Crystal, Symmetry, Theory, E_form [eV atom⁻¹]
InAlSc₄N₆, Cmmm, DFT-PBEsol, -1.48
CdZn₅Hg₆Se₄Te₈, Fmm2, DFT-PBEsol, -0.30
TaSr₂BaN₃, Amm2, DFT-HSE06, -0.92
Ba3RuO5, Immm, SevenNet-0 (machine-learned potential), -2.15